Ti in an interstitial position in 4H-silicon carbide in No. 186 (net magnetization 1 μB (q = +3), 2 μB (q = +2)) was studied in DD-r2SCAN (remark: the carrier changes its orbital on the way; from an extrapolated curve; such barriers missed their lab check, and real ones can be far lower), where its classical capture barrier from the configuration-coordinate curves (hole capture at charge +2) equals 0.12 eV.

Within r2SCAN+rVV10, the reaction MeSH → SMe* + H* (by S-H scission; MeSH = methanethiol) on bare (111) face of copper (supercell area of 0.88 nm²) is found to have a Bader charge of the reacting S atom at the transition state of -0.24 e and a Bader charge of the reacting H atom at the transition state of -0.03 e.